Calculated properties

[DD-PBE0 on HSE06 geometries] alpha-quartz silicon dioxide, technetium incorporated on the silicon sublattice, q = 0, S = 1/2, approximately C2 symmetry (remark: the ground state is unsure): summed spin population Σρ(O) = 0.20 electrons, summed spin population Σρ(Si) = 0.02 electrons, summed spin population Σρ(Tc) = 0.78 electrons